First-principles data

With LDA on r²SCAN+rVV10 geometries, we obtain for a free-standing (001) film of 6 cation layers cut from monoclinic (P21/c) Hf0.5Zr0.5O2 (Hf and Zr in alternate planes, 2×1 cell, bare, doped with 2 Dy for Hf and 1 O vacancy per 53 Å² cell, dopants in the second cation layer at the face with the lower vacuum level before doping) (remark: the same calculation in r2SCAN+rVV10 missed its lab check) an E(Dy at site) − E(Dy at mid-film), negative if favorable of -0.152 eV per Dy.

Calculations on a free-standing ZrO2 slab (parent phase: polar orthorhombic Pca21, orientation: (001), cation layers: 6) (polar axis c, 1×2 cell, with 2 × (OH⁻ added on the positive face and H⁺ added on the negative face), doped with 2 Dy for Zr and 1 O vacancy per 53 Å² cell, dopants in the outermost cation layer at the polarization's negative face) with LDA on r²SCAN+rVV10 geometries (remark: the same calculation in r2SCAN+rVV10 missed its lab check; the doped film is only metastable with the dopants in the middle; includes a rearrangement of a face with the dopants in the middle) yield an E(Dy at site) − E(Dy at mid-film), negative if favorable of -0.355 eV per Dy.

Calculations on a freestanding anatase-phase (I41/amd) TiO2 nanosheet with (101) faces and 6 cation layers (2×1 cell, bare, doped with 2 Dy for Ti and 1 O vacancy per 39 Å² cell, dopants in the outermost cation layer) with PBEsol on r²SCAN+rVV10 geometries (remark: the same calculation in r2SCAN+rVV10 missed its lab check) yield an E(Dy at site) − E(Dy at mid-film), negative if favorable of -0.257 eV per Dy.